Computed values

| compound | space group | case | lab value | theory | remark | result |
|---|---|---|---|---|---|---|
| ordered In0.5Al0.5P | No. 39 | neutral phosphorus vacancy defect (next to 2 Al and 2 In), 32-atom cell | In0.5Al0.5P (alloy, F-43m): smallest direct gap = 2.61 eV (film, 6e+17 carriers per cm³, p-type cladding layer in laser structure, photoreflectance) | hybrid DFT (HSE06) | - | theoretical widest gap near the Fermi level 0.976 eV; theoretical gap between filled and empty levels 0.000 eV |
| 4H-germanium | - | lithium at a substitutional site (site 1 of 2), 1 in 32 | - | DFT (r2SCAN) | - | lattice constant a 3.989 Å; lattice constant c 13.25 Å |
| Ta4Pt5Zn | No. 123 | palladium substituting for platinum (site 1 of 3), 20% Pd | - | LDA+SOC | - | density of states within about 0.4 eV of the Fermi level 0.557 states/eV per atom |
| MoBiO4 | No. 30 | (010) surface, 5.4 Å film | - | DFT-LDA | doubtful: it includes the strain energy of another functional's geometry | surface energy 0.64 J/m² |
| Pb2TiSnO6 | P4/mmm | - | - | DFT (r2SCAN) | - | bulk modulus 181 GPa |
| BaLaZnNbO6 | No. 1 | neutral oxygen vacancy defect (site 1 of 6), 40-atom cell | - | hybrid DFT (HSE06) | - | theoretical widest gap near the Fermi level 2.493 eV; theoretical gap between filled and empty levels 2.493 eV |
| NaAg2Cl3 | No. 139 | bromine substituting for chlorine (next to 5 Ag and 1 Na), 1 in 15 | - | DFT (PBEsol) | - | substitution energy 0.14 eV |
| CaCu2Pd2Zn2 | No. 44 | - | - | PET-OMAD-S (machine-learned potential) | - | energy of formation -0.37 eV per atom |
| Ca3SnSe4 | No. 123 | (110) surface, 11.8 Å film | - | DFT (PBEsol) | - | ionization potential 4.10 eV |
| Ti5CuAl4 | No. 123 | - | - | PET-OMat-S (machine-learned potential) | - | shear modulus (Hill average) 55.01 GPa; Young's modulus (Hill average) 141.6 GPa; elastic constant C11 165.3 GPa; elastic constant C12 73.08 GPa; elastic constant C13 94.84 GPa; elastic constant C33 143.2 GPa |
| Sc2ZrO | P63/mmc | - | - | DFT (r2SCAN) | - | energy of formation -1.60 eV per atom |
| ZrPd2Cu | Pmmn | - | - | DFT (r2SCAN) | - | volume 15.5 Å³ per atom |
| Ag3Sn4 | C2/m | - | - | DFT (r2SCAN) | - | energy of formation 0.10 eV per atom |
| ordered In0.125Ga0.875P0.125Sb0.875 | No. 8 | neutral gallium vacancy defect (site 7 of 7), 32-atom cell | - | DFT-LDA | - | theoretical gap between filled and empty levels 0.000 eV |
| VMo2B2 | No. 127 | (101) surface, 6.9 Å film | - | DFT (r2SCAN) | - | work function 3.91 eV |
| Ta4OsRu3 | No. 5 | - | - | DFT (PBEsol) | - | energy of formation -0.20 eV per atom |